First-principles data

* KRbSn2O3 (R-3m): DD-PBE0 absorption edge at α = 10 μm⁻¹ 3.206 eV, reflectance (589 nm) 15.91 %, n at 589 nm 2.319, extinction coefficient at 589 nm 0.128, n at 193 nm 1.534, extinction coefficient at 193 nm 0.897
* SrNb2Se6 (P-31m, No. 162): M06-SX absorption edge at α = 10 μm⁻¹ 1.634 eV, reflectance (589 nm) 45.22 %, n at 589 nm 3.790, extinction coefficient at 589 nm 2.174, n at 193 nm 1.624, extinction coefficient at 193 nm 1.489
* α-SeO2, under 1.5 GPa: HSE06+D3(BJ) absorption edge at α = 10 μm⁻¹ 5.402 eV, reflectance (589 nm) 11.84 %, n at 589 nm 2.049, extinction coefficient at 589 nm 0.000, n at 193 nm 2.852, extinction coefficient at 193 nm 1.137; vs expt.: SeO2 (P42/mbc) at ambient pressure: refractive index = 1.76 (at 589 nm)
* CuAu-ordered CuInS2 (P-4m2), +1.6% biaxial strain in the (001) plane, other dimensions held: evGW0@r2SCAN absorption edge at α = 10 μm⁻¹ 1.903 eV, reflectance (589 nm) 25.95 %, n at 589 nm 2.885, extinction coefficient at 589 nm 0.699, n at 193 nm 2.073, extinction coefficient at 193 nm 1.837; vs expt.: unstrained CuInS2 (chalcopyrite, I-42d): refractive index = 2.6